DFT results

1. Y2H2BrI3 in No. 164, P-3m1-ordered, unlike-pair fraction 5%: PET-OMAD-S (machine-learned potential) (remark: doubtful: it includes the strain energy of another functional's geometry) energy relative to the P3m1 order with 20% unlike pairs 0.171 meV/atom